DFT results

crystal, space group, case, method, remark, directionally averaged hole effective mass (harmonic mean) [m0]
orthorhombic ordered Na0.5K0.5Cl, Cmcm, -, LDA, -, 3.891
Hf3ZrSSe7, Cm, "sheet, 2 layers", PBE+D3(BJ), -, 0.187
ScBiSb2Te6, Pm, -, PBE+D3(BJ), doubtful, 0.144
orthorhombic ordered Sn0.5Si0.5O2, C2221, -, LDA, doubtful, 3.803